{"compound": "TiYO", "space_group": "No. 129", "method": "DFT-HSE06", "formation energy [eV/atom]": -1.94}
{"compound": "La2CuAl7", "space_group": "P4mm", "method": "DFT-HSE06", "formation energy [eV/atom]": -0.48}
{"compound": "ZrCaN2", "space_group": "No. 129", "method": "PET-MAD-S 1.6 (machine-learned potential)", "formation energy [eV/atom]": -1.60}
{"compound": "PtSrH4", "space_group": "No. 71", "method": "DFT-r2SCAN", "formation energy [eV/atom]": -0.62}
{"compound": "PbO2", "space_group": "C2/m", "method": "DFT-HSE06", "formation energy [eV/atom]": -0.71, "measured": "PbO2 (P42/mnm): formation enthalpy = -276.65 kJ/mol (298 K)"}
{"compound": "TiNbMoCu5", "space_group": "P4/mmm", "method": "SOGGA", "formation energy [eV/atom]": 0.06}
{"compound": "GaAl4As5", "space_group": "I-4m2", "method": "WC", "remark": "doubtful: it includes the strain energy of another functional's geometry", "formation energy [eV/atom]": -0.44}
{"compound": "A15 V3As", "method": "DFT-r2SCAN", "formation energy [eV/atom]": -0.53}
{"compound": "AlIn3Sc3N7", "space_group": "No. 160", "method": "DFT-r2SCAN", "formation energy [eV/atom]": -1.04}
{"compound": "SnGe4S2Te3", "space_group": "No. 8", "method": "DFT-r2SCAN", "formation energy [eV/atom]": -0.12}
{"compound": "ZnRbP", "space_group": "No. 129", "method": "DFT-r2SCAN", "formation energy [eV/atom]": -0.49}
{"compound": "Ni3Nb", "space_group": "No. 194", "method": "SCAN", "formation energy [eV/atom]": -0.28, "measured": "Ni3Nb (δ): formation enthalpy = -0.33 eV/atom"}
{"compound": "CdKSbBrCl5", "space_group": "No. 1", "method": "optB88-vdW", "remark": "doubtful: it relaxed to a cell whose proportions differ from the given one's by over 8%", "formation energy [eV/atom]": -1.39}
{"compound": "SrCuFeB2", "space_group": "I-4m2", "method": "DFT-HSE06", "remark": "doubtful", "formation energy [eV/atom]": 0.23}
{"compound": "ZnCdSi2P3As", "space_group": "P1", "method": "PET-OMAD-S (machine-learned potential)", "formation energy [eV/atom]": -0.22}
{"compound": "BiIn2SbO8", "space_group": "No. 71", "method": "DFT-PBEsol", "formation energy [eV/atom]": -1.36}